DFT results

- adsorbate-free Ir(111) surface, ordered monolayer of the sulfonic acid C4H10O3S (R-SO3H → RSO3* + ½ H2, R = butyl): BEEF-vdW on rev-vdW-DF2 geometries (remark: this kind of calculation missed its lab check) grafting density σ with minimum energy per molecule (σ = 3.93, 4.49 or 5.24) 3.93 molecules/nm²